Simulation summary

Compound; Symmetry; Functional; Formation energy [eV per atom]
Cu2HgO4; I41/a; r2SCAN+U; -0.54
BiTiRuO6; P312; r2SCAN; -1.91
Ca3Pd2AsP2; Cmcm; r2SCAN; -1.16
Sc2MgCu3; P-3m1; r2SCAN; -0.22
Ba2AlSe4; P2_1/c; r2SCAN+rVV10; -1.81
AgCdGaTe3; C2221; r2SCAN; -0.41
Ge2Se3; P-31m; optB86b-vdW; -0.19
Ho2NiIn; P4/mmm; r2SCAN; -0.50
FeCoSi; Pnma; r2SCAN; -0.26
MgHf2Al5; Pbam; r2SCAN; -0.36
LiGeSbTe3; P1; r2SCANh; -0.36
FeCo4Ga5; R-3m; r2SCAN; -0.13